- cubic TaNiCuAl (F-43m, #216): HSE06 lowest optical phonon frequency at Γ (imaginary shown as negative) 147.4 cm^-1
- cubic TaNb6Au (Pm-3, #200): MACE-MPA-0 (machine-learned potential) G_VRH 58.94 GPa, Young's modulus E in the Hill approximation 158.3 GPa, single-crystal elastic constant C11 266.9 GPa, single-crystal elastic constant C12 118.2 GPa, single-crystal elastic constant C44 50.43 GPa, Poisson's ratio (Voigt–Reuss–Hill average) 0.343
- Cu3VS3Se (R3m), +1.5% uniaxial strain along [11-20], other dimensions held: r²SCAN+SOC energy relative to the unstrained structure 1.066 meV atom⁻¹, uniaxial stress σ (positive in tension) 1.129 GPa
- rhombohedral PdPtH6 (R-3, #148): HSE06 single-crystal elastic constant C33 64.44 GPa, single-crystal elastic constant C44 17.84 GPa, Poisson's ratio (Voigt–Reuss–Hill average) 0.221, longitudinal wave velocity of the polycrystalline aggregate 2.661 km s⁻¹, isotropic aggregate V_S 1.593 km s⁻¹, Debye temperature Θ_D from the average sound velocity 255.1 K